{"formula": "a-Al0.7Si0.3O0.37N0.86/4H-SiC heterojunction", "xc": "r²SCAN", "remark": "a learned potential made the glass", "insulator density [g/cm3]": 2.85, "electronic dielectric constant of the gate insulator": 3.59}